An O atom (bonded to 1 In, 1 Ga and 1 Zn; 3.83 Å from the defect) at an O vacancy holding one H (charge +1; as H on metal; the missing O was bonded to 1 In and 3 Zn; nearest metals Zn at 1.9 Å, Zn at 2.3 Å, Zn at 2.5 Å, In at 2.8 Å and Zn at 3.8 Å) in a-InGaZnO (In:Ga:Zn = 2:1:2) was studied in DFT-r2SCAN (remark: such values missed their lab check; a learned potential made the glass), where its C_Q(¹⁷O) equals 4.39 MHz and its ηQ equals 0.44. An O atom (bonded to 2 In, 1 Ga and 1 Zn; 3.45 Å from the defect) at interstitial H (charge +1; as a hydroxyl; nearest metals Ga at 2.4 Å, Zn at 2.6 Å, Ga at 2.7 Å, Ga at 3.3 Å and In at 3.4 Å) in a-InGaZnO (In:Ga:Zn = 1:2:1) was studied in LAK on r2SCAN geometries (remark: such values missed their lab check; a learned potential made the glass), where its C_Q(¹⁷O) equals 4.41 MHz. Within DFT-r2SCAN, an O atom (bonded to 4 Zn; 2.61 Å from the defect) at interstitial H (charge -1; as a hydroxyl; nearest metals Zn at 2.2 Å, Zn at 2.4 Å, Ga at 2.4 Å, Zn at 2.7 Å and Zn at 2.8 Å) in a-InGaZnO (In:Ga:Zn = 1:3:6) (remark: such values missed their lab check; a learned potential made the glass; metals trap two of the electrons, and in HSE06 such forms are almost never as stable as charge +1; includes a lasting rearrangement of the glass) is found to have a C_Q(¹⁷O) of -2.73 MHz and a ηQ of 0.28. Within LAK on r2SCAN geometries, an O atom (bonded to 2 Ga and 1 Zn; 2.66 Å from the defect) at an O vacancy (charge +2; the missing O was bonded to 1 In and 2 Ga; nearest metals In at 2.2 Å, Ga at 2.4 Å, Ga at 2.8 Å, Ga at 2.9 Å and Zn at 3.0 Å) in a-InGaZnO (In:Ga:Zn = 1:3:2) (remark: such values missed their lab check; a learned potential made the glass) is found to have a C_Q(¹⁷O) of 3.26 MHz. Within HSE06 on r2SCAN geometries, an O atom (bonded to 2 In and 2 Zn; 2.52 Å from the defect) at an O vacancy (charge +2; the missing O was bonded to 2 In and 2 Zn; nearest metals In at 2.2 Å, Zn at 2.2 Å, In at 2.3 Å, Zn at 2.8 Å and Zn at 3.4 Å) in In-Zn-O in the amorphous phase (In:Zn at. ratio 1:2) (remark: such values missed their lab check; a learned potential made the glass) is found to have a C_Q(¹⁷O) of -2.60 MHz. An O atom (bonded to 3 In and 1 Zn; 2.45 Å from the defect) at an O vacancy holding one H (charge -1; as H on metal; the missing O was bonded to 1 In, 1 Ga and 2 Zn; nearest metals Ga at 1.8 Å, Zn at 1.8 Å, In at 2.4 Å, Zn at 2.4 Å and Ga at 2.6 Å) in amorphous In-Ga-Zn oxide (In:Ga:Zn = 3:2:1) was studied in DFT-r2SCAN (remark: such values missed their lab check; a learned potential made the glass; it may ionize in a larger cell; metals trap two of the electrons, and in HSE06 such forms are almost never as stable as charge +1), where its C_Q(¹⁷O) equals -2.68 MHz and its ηQ equals 0.50. Within LAK on r2SCAN geometries, an O atom (bonded to 1 Ga and 3 Zn; 3.76 Å from the defect) at interstitial H (charge -1; as H on metal; nearest metals Zn at 1.7 Å, Zn at 1.7 Å, Ga at 3.1 Å, Ga at 3.2 Å and Ga at 3.4 Å) in Ga-Zn-O in the amorphous phase (Ga:Zn at. ratio 1:1) (remark: such values missed their lab check; a learned potential made the glass; usually not the lowest form at this charge) is found to have a C_Q(¹⁷O) of -2.43 MHz. An O atom (bonded to 3 Ga; 3.61 Å from the defect) at interstitial H (charge +1; as a hydroxyl; nearest metals Ga at 2.4 Å, Ga at 2.5 Å, Ga at 2.9 Å, Ga at 3.1 Å and Zn at 3.3 Å) in Ga-Zn-O in the amorphous phase (Ga:Zn at. ratio 5:1) was studied in LAK on r2SCAN geometries (remark: such values missed their lab check; a learned potential made the glass), where its C_Q(¹⁷O) equals 5.02 MHz. An O atom (bonded to 4 Zn; 2.79 Å from the defect) at interstitial H (charge -1; as H on metal; nearest metals Zn at 1.6 Å, Zn at 1.9 Å, Zn at 2.1 Å, Zn at 3.0 Å and Zn at 3.1 Å) in In-Zn-O in the amorphous phase (In:Zn at. ratio 1:5) was studied in DFT-r2SCAN (remark: such values missed their lab check; a learned potential made the glass; usually not the lowest form at this charge; the sign means little, as η is near 1), where its C_Q(¹⁷O) equals 1.70 MHz and its ηQ equals 0.98. An O atom (bonded to 2 In and 2 Zn; 3.37 Å from the defect) at an O vacancy (charge 0; the missing O was bonded to 3 In; nearest metals In at 1.9 Å, In at 1.9 Å, In at 2.3 Å, Zn at 3.5 Å and Zn at 3.5 Å) in amorphous In-Ga-Zn oxide (In:Ga:Zn = 3:1:2) was studied in DFT-r2SCAN (remark: such values missed their lab check; a learned potential made the glass), where its C_Q(¹⁷O) equals -2.04 MHz and its ηQ equals 0.47. Within HSE06 on r2SCAN geometries, an O atom (bonded to 1 In and 2 Ga; 2.00 Å from the defect) at interstitial H (charge +1; as a hydroxyl; nearest metals Ga at 2.4 Å, Ga at 2.6 Å, Ga at 2.8 Å, In at 3.1 Å and Zn at 3.1 Å) in amorphous In-Ga-Zn oxide (In:Ga:Zn = 2:1:1) (remark: such values missed their lab check; a learned potential made the glass) is found to have a C_Q(¹⁷O) of -4.10 MHz. Within DFT-r2SCAN, an O atom (bonded to 3 Ga; 3.09 Å from the defect) at an O vacancy holding one H (charge +1; as H on metal; the missing O was bonded to 3 Ga; nearest metals Ga at 1.8 Å, Ga at 1.9 Å, Ga at 2.9 Å, Ga at 3.5 Å and Zn at 3.5 Å) in Ga-Zn-O in the amorphous phase (Ga:Zn at. ratio 2:1) (remark: such values missed their lab check; a learned potential made the glass) is found to have a C_Q(¹⁷O) of 5.46 MHz and a ηQ of 0.66. Within HSE06 on r2SCAN geometries, an O atom (bonded to 2 Ga and 1 Zn; 2.37 Å from the defect) at interstitial H (charge -1; as a hydroxyl; nearest metals Ga at 2.4 Å, Ga at 2.6 Å, Zn at 2.7 Å, Ga at 2.8 Å and In at 3.0 Å) in a-InGaZnO (In:Ga:Zn = 1:4:1) (remark: such values missed their lab check; a learned potential made the glass; it may ionize in a larger cell; metals trap two of the electrons, and in HSE06 such forms are almost never as stable as charge +1) is found to have a C_Q(¹⁷O) of 4.74 MHz. An O atom (bonded to 1 Ga and 2 Zn at 1.81 to 1.98 Å) in Ga-Zn-O in the amorphous phase (Ga:Zn at. ratio 1:2) (defect-free, quenched sample 3) was studied in LAK on r2SCAN geometries (remark: such values missed their lab check; a learned potential made the glass; the sign means little, as η is near 1), where its C_Q(¹⁷O) equals -4.40 MHz. Within HSE06 on r2SCAN geometries, an O atom (bonded to 1 In and 2 Ga; 2.71 Å from the defect) at an O vacancy holding one H (charge -1; as H on metal; the missing O was bonded to 1 In and 2 Ga; nearest metals Ga at 1.6 Å, Ga at 1.6 Å, In at 2.3 Å, In at 3.4 Å and Ga at 3.6 Å) in amorphous In-Ga oxide (In:Ga = 1:1) (remark: such values missed their lab check; a learned potential made the glass; metals trap two of the electrons, and in HSE06 such forms are almost never as stable as charge +1) is found to have a C_Q(¹⁷O) of 4.24 MHz. An O atom (bonded to 1 In and 4 Zn; 2.77 Å from the defect) at an O vacancy holding one H (charge -1; as H on metal; the missing O was bonded to 1 In and 3 Zn; nearest metals Zn at 1.9 Å, Zn at 2.0 Å, Zn at 2.1 Å, In at 2.2 Å and Zn at 3.1 Å) in In-Zn-O in the amorphous phase (In:Zn at. ratio 1:3) was studied in LAK on r2SCAN geometries (remark: such values missed their lab check; a learned potential made the glass; it may ionize in a larger cell; metals trap two of the electrons, and in HSE06 such forms are almost never as stable as charge +1), where its C_Q(¹⁷O) equals -1.64 MHz. Within r2SCAN with semicore states, an O atom (bonded to 4 Ga at 1.89 to 2.27 Å) in In-Ga-O in the amorphous phase (In:Ga at. ratio 1:5) (defect-free, quenched sample 5) (remark: such values missed their lab check; a learned potential made the glass; the sign means little, as η is near 1) is found to have a C_Q(¹⁷O) of 3.50 MHz. An O atom (bonded to 1 Ga and 2 Zn; to 1 In, 1 Ga and 2 Zn without the defect; 2.77 Å from the defect) at interstitial H (charge +1; as a hydroxyl; nearest metals Ga at 2.5 Å, Ga at 2.5 Å, In at 2.8 Å, In at 2.8 Å and Ga at 3.2 Å) in amorphous InGaZnO4 was studied in DFT-r2SCAN (remark: such values missed their lab check; a learned potential made the glass; includes a lasting rearrangement of the glass), where its C_Q(¹⁷O) equals -3.73 MHz and its ηQ equals 0.52. An O atom (bonded to 1 In and 2 Ga at 1.83 to 2.16 Å) in In-Ga-O in the amorphous phase (In:Ga at. ratio 1:2) (defect-free, quenched sample 5) was studied in r2SCAN with semicore states (remark: such values missed their lab check; a learned potential made the glass), where its C_Q(¹⁷O) equals 4.78 MHz. An O atom (bonded to 3 In at 2.08 to 2.11 Å) in In-Zn-O in the amorphous phase (In:Zn at. ratio 5:1) (defect-free, quenched sample 4) was studied in LAK on r2SCAN geometries (remark: such values missed their lab check; a learned potential made the glass), where its C_Q(¹⁷O) equals 3.56 MHz. Within HSE06 on r2SCAN geometries, an O atom (bonded to 2 In and 2 Zn; 2.54 Å from the defect) at two interstitial H from a split H2 (charge 0; as one H on metal and a hydroxyl; the metals nearest to either H are Zn at 1.7 Å, Zn at 1.8 Å, Zn at 2.2 Å, In at 2.6 Å and In at 2.8 Å) in a-InGaZnO (In:Ga:Zn = 2:1:3) (remark: such values missed their lab check; a learned potential made the glass) is found to have a C_Q(¹⁷O) of 2.00 MHz. An O atom (bonded to 3 In at 2.05 to 2.22 Å) in amorphous form of In₂O₃ (defect-free, quenched sample 6) was studied in LAK on r2SCAN geometries (remark: such values missed their lab check; a learned potential made the glass), where its C_Q(¹⁷O) equals 3.81 MHz. An O atom (bonded to 4 In; 3.99 Å from the defect) at an O vacancy (charge +2; the missing O was bonded to 4 In; nearest metals In at 2.1 Å, In at 2.2 Å, In at 2.5 Å, In at 2.7 Å and In at 3.0 Å) in a-InGaZnO (In:Ga:Zn = 10:1:1) was studied in DFT-r2SCAN (remark: such values missed their lab check; a learned potential made the glass; includes a lasting rearrangement of the glass), where its C_Q(¹⁷O) equals 3.05 MHz and its ηQ equals 0.83. Within LAK on r2SCAN geometries, an O atom (bonded to 3 In; 3.80 Å from the defect) at an O vacancy with one H 3.0 Å away (charge -1; as H on metal; the missing O was bonded to 1 Ga and 2 Zn; the metals nearest to the vacant site are Ga at 1.6 Å, Zn at 1.7 Å, Zn at 2.0 Å, Zn at 3.0 Å and Zn at 3.2 Å) in amorphous In-Ga-Zn oxide (In:Ga:Zn = 5:1:3) (remark: such values missed their lab check; a learned potential made the glass; it may ionize in a larger cell; metals trap two of the electrons, and in HSE06 such forms are almost never as stable as charge +1) is found to have a C_Q(¹⁷O) of 4.56 MHz. An O atom (bonded to 3 In and 1 Ga; 2.79 Å from the defect) at an O vacancy with one H 4.1 Å away (charge -1; as H on metal; the missing O was bonded to 1 In and 2 Ga; the metals nearest to the vacant site are In at 1.6 Å, In at 1.6 Å, In at 2.9 Å, In at 3.2 Å and Ga at 3.5 Å) in In-Ga-O in the amorphous phase (In:Ga at. ratio 2:1) was studied in DFT-r2SCAN (remark: such values missed their lab check; a learned potential made the glass; metals trap two of the electrons, and in HSE06 such forms are almost never as stable as charge +1), where its C_Q(¹⁷O) equals 2.66 MHz and its ηQ equals 0.75. Within DFT-r2SCAN, an O atom (bonded to 2 In and 1 Zn; 3.89 Å from the defect) at an O vacancy holding two H (charge +2; as one H on metal and a hydroxyl; the missing O was bonded to 3 In and 1 Zn; nearest metals In at 2.1 Å, In at 2.2 Å, Zn at 2.7 Å, In at 2.7 Å and Zn at 2.9 Å) in amorphous In-Ga-Zn oxide (In:Ga:Zn = 3:1:1) (remark: such values missed their lab check; a learned potential made the glass) is found to have a C_Q(¹⁷O) of 5.94 MHz and a ηQ of 0.13. Within LAK on r2SCAN geometries, an O atom (bonded to 3 In and 1 Zn; 3.91 Å from the defect) at an O vacancy (charge 0; the missing O was bonded to 4 In; nearest metals In at 1.4 Å, In at 2.0 Å, In at 2.4 Å, In at 2.8 Å and Zn at 3.7 Å) in In-Zn-O in the amorphous phase (In:Zn at. ratio 2:1) (remark: such values missed their lab check; a learned potential made the glass; the sign means little, as η is near 1) is found to have a C_Q(¹⁷O) of -3.07 MHz. Within HSE06 on r2SCAN geometries, an O atom (bonded to 1 In and 3 Zn; 2.97 Å from the defect) at interstitial H (charge -1; as a hydroxyl; nearest metals Zn at 2.5 Å, Zn at 2.7 Å, Zn at 2.8 Å, Zn at 2.8 Å and Ga at 3.0 Å) in a-InGaZnO (In:Ga:Zn = 1:1:4) (remark: such values missed their lab check; a learned potential made the glass; metals trap two of the electrons, and in HSE06 such forms are almost never as stable as charge +1) is found to have a C_Q(¹⁷O) of 3.23 MHz. An O atom (bonded to 1 In, 1 Ga and 2 Zn; 3.48 Å from the defect) at interstitial H (charge -1; as a hydroxyl; nearest metals Zn at 2.5 Å, Zn at 2.5 Å, Zn at 2.7 Å, Ga at 2.8 Å and In at 3.1 Å) in a-InGaZnO (In:Ga:Zn = 1:1:2) was studied in HSE06 on r2SCAN geometries (remark: such values missed their lab check; a learned potential made the glass; it may ionize in a larger cell; metals trap two of the electrons, and in HSE06 such forms are almost never as stable as charge +1; includes a lasting rearrangement of the glass), where its C_Q(¹⁷O) equals 3.64 MHz.